Calculations on Y substituting for Tb in TbAl2 [Fd-3m] (12.5% Y) with PBEsol yield a DOS within ~0.4 eV of EF of 2.200 states/eV per atom, a spin polarisation of the electronic states near the Fermi level of -76.29 %, a total spin moment ms of the cell of 43.68 μ_B and a largest local spin magnetic moment μ_spin of 6.047 μ_B.
With HSE06, we obtain for As substituting for Sn (site 2 of 4) in La3Ru2Sn7 [P2/m] (1 in 14) a DOS within ~0.4 eV of EF of 0.490 states/eV per atom.
With LDA, we obtain for a neutral Cu vacancy (site 4 of 5) in SrMgCu10 [Pmmm] (24-atom cell) a DOS within ~0.4 eV of EF of 0.342 states/eV per atom.
With PBEsol, we obtain for a neutral P vacancy defect (5-fold site) in Sc2Ru12P7 [P-6] (42-atom cell) a DOS within ~0.4 eV of EF of 0.628 states/eV per atom.
Calculations on a neutral Pd self-interstitial in PdIn [P6/mmm] (36-atom cell) with SOGGA yield a DOS within ~0.4 eV of EF of 0.393 states/eV per atom.
Calculations on a neutral Ag vacancy defect (site 2 of 3) in CaAg6Al6 [C2/m] (26-atom cell) with PBEsol yield a DOS within ~0.4 eV of EF of 0.305 states/eV per atom.
With r²SCAN+D3(BJ), we obtain for Ba2La4Sb3O2 [I4/mmm] a DOS within ~0.4 eV of EF of 0.419 states/eV per atom.
With HISS+SOC, we obtain for GeSi15 [R3] (remark: doubtful) a DOS within ~0.4 eV of EF of 0.023 states/eV per atom.
Calculations on Hf2RuAl3 [R-3m] with HSE06 yield a DOS within ~0.4 eV of EF of 0.544 states/eV per atom.
Calculations on a neutral Ar interstitial in Nb2GaN [P63/mmc] (32-atom cell) with LDA yield a DOS within ~0.4 eV of EF of 0.481 states/eV per atom.
With PBEsol, we obtain for LaIn2S4 [Cmmm] a DOS within ~0.4 eV of EF of 0.156 states/eV per atom.
Calculations on a Zn-for-Ag substitution (site 6 of 8) in Ag8CuIn5 [P3m1] (12.5% Zn) with HSE06 yield a DOS within ~0.4 eV of EF of 0.260 states/eV per atom.
Calculations on neutral interstitial B in LaAg6Al6 [C2/m] (26-atom cell) with rev-vdW-DF2 yield a DOS within ~0.4 eV of EF of 0.290 states/eV per atom.
Calculations on Hf2Zr5C3N4 [Cm] with N12 yield a DOS within ~0.4 eV of EF of 0.237 states/eV per atom.
Calculations on a Hf-for-Nb substitution (8-fold site) in Nb6Fe7 [R-3m] (16.7% Hf) with HSE06 yield a DOS within ~0.4 eV of EF of 0.521 states/eV per atom, a spin polarisation of the electronic states near the Fermi level of 35.90 %, a total spin moment ms of the cell of 16.33 μ_B and a largest local spin magnetic moment μ_spin of 3.121 μ_B.
Calculations on neutral W on the Nb site in ZrNbW2N4 [P-6m2] (32-atom cell) with r2SCAN yield a DOS within ~0.4 eV of EF of 0.301 states/eV per atom.
With r2SCAN, we obtain for SrRu2P2 [I4/mmm] a DOS within ~0.4 eV of EF of 0.324 states/eV per atom.
With r²SCAN+SOC, we obtain for a neutral Nb vacancy defect (site 3 of 3) in Nb2TiC3 [C2/m] (36-atom cell) a DOS within ~0.4 eV of EF of 0.269 states/eV per atom.
Calculations on a P-for-S substitution (next to 1 Cu and 3 Ti) in Cu2CoTi3S8 [R-3m] (1 in 16) with r²SCAN+rVV10 yield a DOS within ~0.4 eV of EF of 0.327 states/eV per atom, a spin polarisation of the electronic states near the Fermi level of 30.99 %, a total spin moment ms of the cell of 0.855 μ_B and a largest local spin magnetic moment μ_spin of 0.584 μ_B.
With HSE12, we obtain for LaCu2Zn2 [I4/mmm] a DOS within ~0.4 eV of EF of 0.519 states/eV per atom.
Calculations on Al substituting for Ge (next to 1 Ge, 2 Ir and 1 Rh) in Ca2IrRhGe4 [Amm2] (1 in 16) with r²SCAN+SOC yield a DOS within ~0.4 eV of EF of 0.386 states/eV per atom.
Calculations on U2Ir2Sn [P4/mbm] with LDA yield a DOS within ~0.4 eV of EF of 2.284 states/eV per atom, a spin polarisation of the electronic states near the Fermi level of 35.62 % and a largest local spin magnetic moment μ_spin of 0.813 μ_B.
Calculations on Fe substituting for Ni (5-fold site) in Sr2MnNi3Ge4 [C222] (1 in 9) with optPBE-vdW yield a DOS within ~0.4 eV of EF of 0.683 states/eV per atom, a spin polarisation of the electronic states near the Fermi level of -6.35 %, a total spin moment ms of the cell of 10.32 μ_B and a largest local spin magnetic moment μ_spin of 3.060 μ_B.
With PBEsol, we obtain for Mg10LaPd2 [Fmmm] a DOS within ~0.4 eV of EF of 0.529 states/eV per atom.